First-principles data

Q: What does HSE06 hybrid DFT give for a neutral Ga-on-Sc antisite in ScRuGa [P-62m] (27-atom cell, from the pure elements) (remark: doubtful: it includes the strain energy of another functional's geometry)?
A: The formation energy E_f is 1.76 eV.

Task: estimate the HSE06 hybrid DFT result for rhombohedral AgInSe2 [R-3m, no. 166].
Answer: N(E) within ~0.4 eV of EF 0.173 states/eV per atom

Task: estimate the MACE-MPA-0 (machine-learned potential) result for the (100) facet of tetragonal Zr4Mn [I4/m, no. 87] (film 11.7 angstroms in thickness).
Answer: surface energy γ 1.70 J/m2

Q: What does SCAN+rVV10 give for the (100) facet of triclinic BaSiTe3 [P-1, no. 2] (film 22.6 angstroms in thickness)?
A: The valence band maximum below the vacuum level is 4.85 eV.